Computed values

Crystal & Space group & Case & Theory & Result \\
\hline
CsCdVCl$_{6}$ (cesium cadmium vanadium chloride) & P312 & - & PBEsol & largest single-site spin moment (m$_{max}$) 1.767 μB \\
MgHfZn intermetallic & P4/nmm & (100) face, 9.6 Å slab & HSE06 & average DOS within approximately ±0.2 eV of the Fermi level 0.459 states/eV per atom \\
TiMo$_{4}$ intermetallic & R$\bar{3}$m & - & r2SCAN & average DOS within approximately ±0.2 eV of the Fermi level 0.498 states/eV per atom \\
Pt$_{2}$Pd$_{3}$ intermetallic & I4/mmm & - & r2SCAN & unit-cell edge length a 2.769 angstrom; c-axis length 19.60 angstrom \\